Calculated properties

| compound | space group | theory | remark | electronic thermal conductivity by Wiedemann Franz at 300 K [W/(m K)] | bulk over shear modulus | longitudinal sound speed [km/s] | transverse sound speed [km/s] | mean sound speed [km/s] | Debye temperature [K] | minimum lattice thermal conductivity [W/(m K)] | experiment |
|---|---|---|---|---|---|---|---|---|---|---|---|
| Ba2CuAu | Pmc21 | r2SCAN | metallic, and in good metals electrons carry most of the heat | 11 | 2.15 | 2.50 | 1.34 | 1.50 | 139 | 0.28 | - |
| Pd2Si | P-62m | r2SCAN | metallic, and in good metals electrons carry most of the heat | 33 | 3.64 | 5.27 | 2.36 | 2.67 | 328 | 0.95 | Debye temperature 337 K (calorimetric, low-temperature specific heat) |